- atomic I adsorbed on Rh(111) precovered with 3.0 CH2CHCH2 per nm², 1.01 nm² cell: RPBE//rev-vdW-DF2 (remark: the same calculation in rev-vdW-DF2 missed its lab check on clean surfaces) Ead (negative = bound) -2.26 eV, shift in adsorption energy vs. the clean surface (positive if weaker) 0.39 eV
- Si3H8 on Si-terminated NbSi2(10-12) with 5.2 I atoms per nm² preadsorbed, A = 1.53 nm²: r²SCAN+rVV10//rev-vdW-DF2 (remark: the same calculation in rev-vdW-DF2 missed its lab check on clean surfaces; an adsorbed state may be short-lived) Ead (negative = bound) -0.54 eV
- SiHCl3/PF3-covered tetragonal MoSi2(112) (Si-terminated, 4.0 PF3/nm²), A = 1.24 nm²: RPBE//rev-vdW-DF2 (remark: the same calculation in rev-vdW-DF2 missed its lab check on clean surfaces; an adsorbed state may be short-lived; the layer has a lower arrangement that the search missed; the search may have missed a lower arrangement of the layer) Ead (negative = bound) 0.56 eV, shift in adsorption energy vs. the clean surface (positive if weaker) 0.33 eV
- H2O on Ru(10-15) at an initial Cp coverage of 1.8 nm⁻², A = 1.69 nm²: optB88-vdW//rev-vdW-DF2 (remark: the same calculation in rev-vdW-DF2 missed its lab check on clean surfaces) Ead (negative = bound) -0.69 eV
- Si2Cl6 on the GaN(0001) surface with 3/4 ML OH and 1/4 ML H2O on the top Ga atoms, coverage 0.95 × 10¹⁴ cm⁻², molecular state: RPBE-D3//r²SCAN+rVV10 (remark: not checked against measurements; partly dissociated, with a bond stretched by over 18%; the slab has an unscreened polarization field; the surface is metastable, as it has a lower form; at best metastable, as a reacted form is lower in r2SCAN+rVV10; a bond of the surface opens) energy of adsorption, negative when adsorption is favorable -0.35 eV